Compound	Case	Theory	Remark	Mean bond length of F bound to 1 cation (at the polarization's negative face) [Å]	Mean Bader charge of F bound to 1 cation (at the polarization's negative face) [e]	Mean bond length of fluorine with 2 cation neighbours on the negatively polarised face [angstrom]	⟨q_Bader⟩ of F bound to 2 cations at the P− face [e]	Mean bond length of oxygen with 2 cation neighbours on the negatively polarised face [angstrom]	⟨q_Bader⟩ of O bound to 2 cations at the P− face [e]
free-standing HfO2 slab (parent phase: polar orthorhombic Pca21, orientation: (011), cation layers: 8)	polar direction [001], 1×2 periodicity, adsorbed F⁻ (positive face) and F substituting for lattice O (negative face), each at 3 per 74 Å² cell	r²SCAN+rVV10	not checked against measurements; it may have no barrier to the lower form; only metastable	1.91	-0.70	2.18	-0.77	2.01	-1.31